Simulation summary

With revPBE, we obtain for a free-standing 2D crystal of CdPb₅O₆ (uniaxial strain ε_yy = -0.5%, y in-plane and ⊥ shortest lattice vector) an electron affinity of 1.8 eV.